Crystal	Case	Method	Remark	Result
amorphous InGaZnO4 of low density (5.24 g/cm³)	O atom (bonded to 2 In and 1 Ga; 3.11 Å from the defect) at an O vacancy (charge 0; the missing O was bonded to 2 In and 2 Zn; nearest metals In at 1.5 Å, Zn at 2.3 Å, In at 2.3 Å, Zn at 3.3 Å and Ga at 3.4 Å)	HSE06 on r2SCAN geometries	such values missed their lab check; a learned potential made the glass	C_Q (e²qQ/h) of ¹⁷O 5.44 MHz
XeF2 adsorbed on Si0.5Ge0.5(100), with OH on each dimer's Si and H on its Ge, on alternate sides of the row	coverage 0.82 per nm², intact	RPBE-D3//r2SCAN+rVV10	not checked against measurements; one random arrangement of the alloy; at best metastable, as a reacted form is lower in r2SCAN+rVV10	adsorption energy E_ads (negative = exothermic) -0.30 eV